hexagonal La2O3 [P-3m1], vacancy of La, charge 0, spin 1/2, about C1 symmetry by DD-PBE0 on HSE06 geometries (remark: a lower, rearranged state exists; the state is in doubt) -> total net spin on lanthanum atoms 0.00 electrons, total net spin on oxygen atoms 1.00 electrons